Calculations on electrons in the conduction band of orthorhombic barium carbonate [Pnma] with HSE06 with spin–orbit coupling yield a Seebeck coefficient at 600 K and a carrier concentration of 1e+18 cm⁻³ of -571 μV K⁻¹, a Seebeck coefficient at 600 K and a carrier concentration of 1e+19 cm⁻³ of -374 μV K⁻¹, a Seebeck coefficient at 600 K and a carrier concentration of 1e+20 cm⁻³ of -187 μV K⁻¹ and a Seebeck coefficient at 600 K and a carrier concentration of 1e+21 cm⁻³ of -56 μV K⁻¹.
Calculations on electrons in the conduction band of HfSnS₃ [Pnma] with HSE06 with spin–orbit coupling yield a Seebeck coefficient at 600 K and a carrier concentration of 1e+18 cm⁻³ of -645 μV K⁻¹, a Seebeck coefficient at 600 K and a carrier concentration of 1e+19 cm⁻³ of -447 μV K⁻¹, a Seebeck coefficient at 600 K and a carrier concentration of 1e+20 cm⁻³ of -252 μV K⁻¹ and a Seebeck coefficient at 600 K and a carrier concentration of 1e+21 cm⁻³ of -73 μV K⁻¹.